DFT-r2SCAN gives Sn-doped Σ3 (111)[1-10] symmetric tilt grain boundary in bcc Mo (substitutional at the most compressed Mo site, one solute per 0.69 nm²) (remark: this method missed its lab check) a segregation energy from substitutional solution in bulk molybdenum (negative when the solute is bound) of -0.22 eV.